Formula & Case & Functional & Remark & Smallest-magnitude principal component of A(²⁷Al) [MHz] & Intermediate-magnitude principal component of A(²⁷Al) [MHz] & Principal ²⁷Al hyperfine coupling of largest magnitude [MHz] \\
\hline
w-AlN & Os replacing Al, charge -2, spin 3/2, about C3v symmetry, nucleus: Al with 4 N at 1.82 to 1.93 Å, 2.84 Å from the atom with the most spin, mean of 3 alike & HSE06 & the isotropic part lacks core polarization & 2.49 & 3.45 & 4.93 \\
alpha-Al2O3 & Ga–vacancy defect pair (Ga_Al–V_Al), charge -2, spin 1/2, about C1 symmetry, nucleus: Al with 6 O at 1.86 to 1.94 Å, 1.89 Å from the atom with the most spin & HSE06 & the isotropic part lacks core polarization & -17.5 & -20.6 & -20.9 \\